Calculated properties

Compound & Symmetry & Case & Functional & Result & observed \\
\hline
bct Sn & I4/mmm & - & RPBE & density of states within about 0.2 eV of the Fermi energy 0.548 states/eV per atom; average electron speed at the Fermi level 14.81 10⁵ m/s; isotropic shear modulus μ (Hill approximation) 4.59 GPa; polycrystalline Young's modulus (Hill) 13.19 GPa; single-crystal elastic constant C11 45.73 GPa; single-crystal elastic constant C12 32.66 GPa & Sn (tetragonal, I41/amd): shear modulus = 18.4 GPa; Sn (β (tetragonal), I41/amd): Young's modulus = 44 GPa \\
YCdPb & F$\bar{4}$3m & - & LDA & density of states within about 0.2 eV of the Fermi energy 0.631 states/eV per atom; average electron speed at the Fermi level 5.280 10⁵ m/s; isotropic shear modulus μ (Hill approximation) 8.92 GPa; polycrystalline Young's modulus (Hill) 25.45 GPa; single-crystal elastic constant C11 69.02 GPa; single-crystal elastic constant C12 52.39 GPa & - \\
TaN & P6$_3$/mmc & - & r2SCAN & min. optical phonon freq. at Γ (imag. as negative) 121.1 1/cm; phonon resistivity ρ$_{ph}$ perpendicular to c at T = 300 K 30.02 μΩ-cm; phonon-limited resistivity along the c axis at 300 K 19.79 μΩ-cm; electron-phonon coupling strength λ 0.172; electron mean free path at 300 K 16.33 nm & TaN (phase not stated): resistivity = 135 μΩ cm (298 K); TaN (ε, P-62m): resistivity = 128 μΩ cm \\
TaCu2Ga & Fm-3m & - & PBEsol & volume per atom 13.7 Å³/atom & - \\
Ni$_3$S$_2$ & R32 & - & PET-OMAD-S (machine-learned potential) & isotropic shear modulus μ (Hill approximation) 59.67 GPa; polycrystalline Young's modulus (Hill) 157.2 GPa; single-crystal elastic constant C11 241.0 GPa; single-crystal elastic constant C12 135.9 GPa; single-crystal elastic constant C13 81.57 GPa; single-crystal elastic constant C33 218.7 GPa & - \\
BeZn$_2$S$_3$ & P3m1 & +3% biaxial strain in the (10-10) plane & LDA & volume per atom 17.6 Å³/atom & - \\
MoSiC$_2$ & P$\bar{4}$m2 & - & PBEsol & volume per atom 11.6 Å³/atom & - \\
wurtzite ZnO & P6$_3$mc & at 2.5 GPa & PBEsol & hole effective mass m$_h$* harmonically averaged over directions 0.402 m₀ & ZnO (P63mc) at ambient pressure: hole mass = 0.59 m_e (overall value) \\